{"formula": "clean bixbyite In2O3(111) surface", "case": "surface In atom (bonded to 5 O; 0.9 Å below the adsorbate-free surface's top heavy atom) beside intact adsorbed MoF6, coverage 0.56 per nm²", "xc": "PBEsol ΔSCF on r2SCAN+rVV10 geometries", "remark": "its lab check passed, but had no case like this; partly dissociated, with a bond stretched by over 18%; at best metastable, as a reacted form is lower; a bond of the surface opens", "binding energy offset of the indium 3d5/2 photoemission peak from the substrate's own peak [eV]": 0.09}
{"formula": "gallium mononitride", "case": "In atom occupying a Ga lattice site paired with a F atom occupying a N lattice site (In(Ga)–F(N)), charge +1, spin 1/2, about Cs symmetry, nucleus: N with 3 Ga at 1.92 to 1.93 Å and 1 In at 2.12 Å, 2.12 Å from the atom with the most spin, mean of 2 alike", "xc": "r2SCAN on HSE06 geometries", "remark": "this charge is never the stable one", "CQ(¹⁴N) [MHz]": -0.26, "integrated spin magnetization in the atom's Voronoi volume [electrons]": 0.061}
{"formula": "Ge vacancy defect near the (001) Ge/GeO2 interface", "case": "2.1 Å into the Ge from interface 1, at a site bonded to 4 Ge", "xc": "TASK", "remark": "one site in one model; one charge is only metastable; the defect moves or rebonds away from this site; includes a wider rearrangement of the stack; its rebonding leaves an atom further out short of a bond; not converged with the cell's size; the same calculation in HSE06 missed its lab check", "Et − Ev (-2/-4), Ge [eV]": 1.14}
{"formula": "non-crystalline In-Ga oxide of metal composition In:Ga = 3:1", "case": "O atom (bonded to 2 In and 2 Ga; 3.66 Å from the defect) at interstitial H (charge +1; as a hydroxyl; nearest metals Ga at 2.5 Å, In at 2.6 Å, In at 2.9 Å, In at 3.0 Å and In at 3.1 Å)", "xc": "DFT-r2SCAN", "remark": "such values missed their lab check; a learned potential made the glass", "C_Q(¹⁷O) [MHz]": 2.04, "EFG tensor asymmetry": 0.64}
{"formula": "gallium monoarsenide", "case": "Te atom occupying an As lattice site paired with a Ga antisite on the As site (Te(As)–Ga(As)), charge 0, spin 1/2, about Cs symmetry, nucleus: Te with 4 Ga at 2.67 to 2.77 Å, part of the defect, 3.94 Å from the atom with the most spin", "xc": "DD-PBE0 on HSE06 geometries", "integrated spin magnetization in the atom's Voronoi volume [electrons]": 0.045}
{"formula": "a-Si3N4 surface at coverages of 4.3 nm⁻² for NH2 and 4.3 nm⁻² for NH", "case": "intact adsorbed acetic acid, coverage 0.86 per nm²", "xc": "r2SCAN on r2SCAN+rVV10 geometries", "remark": "one small patch, and a learned potential made the glass; the surface is metastable, as it has a lower form", "vacuum level with the adsorbate relative to that of the adsorbate-free surface [eV]": 0.38}
{"formula": "amorphous InGaZnO4 quenched at 270 K/ps", "case": "O atom (bonded to 1 In and 3 Zn; 3.70 Å from the defect) at an O vacancy with one H 4.0 Å away (charge -1; as H on metal; the missing O was bonded to 2 In and 1 Ga; the metals nearest to the vacant site are Zn at 1.7 Å, In at 2.0 Å, In at 2.5 Å, Zn at 3.0 Å and Ga at 3.5 Å)", "xc": "LAK on r2SCAN geometries", "remark": "such values missed their lab check; a learned potential made the glass; it may ionize in a larger cell; metals trap two of the electrons, and in HSE06 such forms are almost never as stable as charge +1", "C_Q(¹⁷O) [MHz]": 2.32}
{"formula": "dissociation of adsorbed O2 into 2 adsorbed O atoms on Hf/N-terminated HfN(100)", "xc": "RPBE//rev-vdW-DF2", "remark": "not checked against measurements", "ΔEr (each adsorbed species calculated separately) [eV]": -3.43}
{"formula": "an intermediate of the gas-phase insertion Ru(CH3)Cp(CO)2 + SiF2 → Ru(SiF2CH3)Cp(CO)2", "case": "singlet, with both the old and the new bonds", "xc": "PBE0-D3(BJ)//ωB97X-D3(BJ) (ωB97X-V for some structures)", "remark": "not checked against measurements", "ΔH(298 K) relative to separated reactants [kJ/mol]": 17.7}
{"formula": "monoclinic HfO2", "sg": "P21/c", "case": "C on O's site next to Si on Hf's site, on the O site with 4 Hf neighbours at a mean 2.20 Å, net spin 0 μB at charge +2 and 1 μB at charge +1, in a metastable form at charge +2", "xc": "DFT-r2SCAN", "remark": "it has rearranged away from the named sites; one charge is never the lowest (negative U); such values missed their lab check", "luminescence band width at 0 K for capture of an electron by the defect with charge +2 [eV]": 0.53}
{"formula": "reaction Rh(acac)(cod)* → Rh(cyclo[CH2CH2CHCHCH2CHCHCH])(acac)* + H* on Rh(211) precovered with 5.6 CH3 per nm²", "case": "1.78 nm² cell, acac: acetylacetonate, cod: 1,5-cyclooctadiene", "xc": "r2SCAN+rVV10//rev-vdW-DF2", "remark": "the same calculation in rev-vdW-DF2 missed its lab check on clean surfaces' barriers; the slab's lower magnetic state isn't used", "reaction barrier measured from the adsorbed reactant [eV]": 1.07, "Ea,app (from the gas-phase reactant) [eV]": -0.55}
{"formula": "metal-ferroelectric-metal stack of (001)-oriented P4mm PbTiO3 and Pt(001) electrodes at zero bias", "case": "17 cation planes thick, ending in PbO, fcc Pt strained to fit the film, abrupt single-domain model, with Ba in place of all the outermost cations at its top interface, polarized away from the top interface", "xc": "TASK on r2SCAN+rVV10 geometries", "remark": "not checked against measurements", "change in conduction band offset at the top electrode relative to the stoichiometric interface [eV]": 0.27}
{"formula": "5-atom Au nanocluster on the (101) face of α-cristobalite SiO2 carrying 2.4 Me3SiO groups/nm² and 2.4 OH groups/nm²", "case": "lowest form found, unreacted with the surface", "xc": "rev-vdW-DF2", "remark": "the same calculation in r2SCAN+rVV10 missed its lab check; may include a change of the surface itself; an atom lies within the surface; a cluster changed between flat and heaped in this method; the flat form isn't level", "Eb = [n E_adatom/slab − E_cluster/slab − (n − 1) E_slab]/n [eV]": 1.47, "energy to remove one atom from the cluster as an isolated adatom [eV]": 1.35, "E_f/atom, referenced to the bulk metal [eV]": 1.44, "binding energy per atom relative to free atoms (positive = bound) [eV]": 1.93, "energy required to break up into separate 3- and 2-atom clusters on the surface [eV]": 1.08}
{"formula": "polar o-phase (Pca21) Hf0.5Zr0.5O2 (011) film with 8 layers of metal ions and vacuum on both sides", "case": "polar axis c, Hf and Zr in alternate planes, at -1.5% biaxial strain, bare", "xc": "r2SCAN+rVV10", "remark": "not checked against measurements; it may have no barrier to the lower form; only metastable", "mean d(M–O_2c) at the P⁺ surface [angstrom]": 2.00, "avg. Bader charge of O (CN = 2, +P surface) [e]": -1.27, "mean d(M–O_3c) at the P⁺ surface [angstrom]": 2.13, "avg. Bader charge of O (CN = 3, +P surface) [e]": -1.32}
{"formula": "non-crystalline Ga-Zn oxide of metal composition Ga:Zn = 1:2", "case": "Zn atom (bonded to 4 O at 1.87 to 2.03 Å), defect-free, quenched sample 3", "xc": "LAK on r2SCAN geometries", "remark": "such values missed their lab check; a learned potential made the glass; the sign means little, as η is near 1", "C_Q (e²qQ/h) of ⁶⁷Zn [MHz]": 15.8}
{"formula": "RuCl4* dissociation to RuCl3* + Cl* on O/Ru(0001) with 9.8 O atoms/nm²", "case": "1.02 nm² cell", "xc": "rev-vdW-DF2", "d(Ru–Cl) at the transition state for the bond being cleaved [angstrom]": 3.31, "imaginary frequency of the transition state (magnitude, rigid slab) [cm^-1]": 25, "net atomic Bader charges summed over the adsorbate in the transition state [e]": -0.44, "zero-point energy correction to the forward activation energy [eV]": -0.02}